{"formula": "DyRuSi2", "sg": "Immm", "xc": "DFT-r2SCAN", "energy of formation [eV/atom]": -0.77}